Simulation summary

formula & symmetry & case & functional & remark & result \\
\hline
GaNi$_{4}$Ta(100) surface & C2/m & 4.2-Å-thick slab & vdW-DF3-opt1 & - & electronic DOS in a window of about ±0.2 eV centered on the Fermi energy 0.639 states/eV per atom \\
AtBrMg & C2/m & sheet, number of layers: 2 & HSE06+D3 & - & electron affinity χ 2.6 eV \\
Al$_{2}$AuTi$_{3}$(110) surface & P4/mmm & 8.0-Å-thick slab & vdW-DF3-opt1 & - & vacuum work function 4.3 eV \\
AuIr$_{2}$Mg$_{3}$Y$_{3}$(10$\bar{1}$0) surface & P$\bar{6}$2m & 12.7-Å-thick slab & PBEsol & - & electronic DOS in a window of about ±0.2 eV centered on the Fermi energy 0.641 states/eV per atom \\
AgPt$_{2}$Y$_{5}$ & I4/mcm & neutral Pt vacancy defect, 32-atom supercell, elemental reference states & r2SCAN & - & energy of formation 3.6 eV \\
HfSi$_{3}$Ta$_{4}$(101) surface & I4/mcm & 9.0-Å-thick slab & HISS & - & vacuum work function 4.1 eV \\
Bi$_{2}$SSb$_{2}$Te$_{5}$ & Cm & sheet, 1-layer & PBE0@PBE & - & ionization potential (IP) 5.6 eV \\
Fe$_{4}$Ge$_{2}$Lu & - & (100) film, roughly 10 angstroms thick & r2SCAN & - & calculated E$_{gap}$ 0.0 eV \\
Al$_{5}$GaV$_{4}$ & P$\bar{1}$ & - & LDA & doubtful: it includes the strain energy of another functional's geometry & E$_{form}$ -0.2 eV per atom \\
praseodymium cuprate & I4/mmm & - & r2SCAN & - & magnetization M 0.5 Bohr magnetons per atom \\
Al$_{2}$CTi$_{6}$ & Fm$\bar{3}$m & - & HSE06 & - & magnetization M 0.3 Bohr magnetons per atom \\
Ag$_{3}$PtZn$_{4}$ & P4/mmm & - & PBEsol & - & volume per atom 15 Å3/atom \\
Au$_{2}$Ga$_{5}$(001) surface & C2/c & 7.4-Å-thick slab & HSE06 & doubtful: it includes the strain energy of another functional's geometry & γ$_{surf}$ 0.5 J/m^2 \\
filled skutterudite P$_{12}$Ru$_{4}$Y & - & - & HISS & - & electronic DOS in a window of about ±0.4 eV centered on the Fermi energy 0.131 states/eV per atom \\
CsFH$_{2}$Na$_{2}$ & Immm & neutral H vacancy defect, 30-atom supercell, elemental reference states & PBEsol & - & energy of formation 1.1 eV \\
Ir$_{2}$Se$_{3}$Te$_{3}$V & Cm & - & N12 & - & magnetization M 0.1 Bohr magnetons per atom \\